Simulation summary

r²SCAN run on In3PdY3Ge2 [P-62m, no. 189] (remark: metallic, and in good metals electrons carry most of the heat) finished: bulk over shear modulus = 2.13, longitudinal sound speed = 4.31 km/s, transverse sound speed = 2.32 km/s, mean sound speed = 2.59 km/s, Debye temperature = 274 K, minimum lattice thermal conductivity = 0.63 W/(m K)
r2SCAN+rVV10 run on Bi2Sr2Te5 [P-3m1, no. 164] finished: bulk over shear modulus = 1.64, longitudinal sound speed = 3.05 km/s, transverse sound speed = 1.77 km/s, mean sound speed = 1.96 km/s, Debye temperature = 177 K, minimum lattice thermal conductivity = 0.34 W/(m K)